Simulation summary

HSE06 on r2SCAN geometries predicts that an In atom (bonded to 5 O at 2.06 to 2.25 Å) in low-density amorphous InGaZnO4 (4.75 g/cm³) (defect-free, melt-quenched sample 3) (remark: such values missed their lab check, which had only other elements; a learned potential made the glass) has a quadrupole coupling C_Q of ¹¹⁵In of 325 MHz.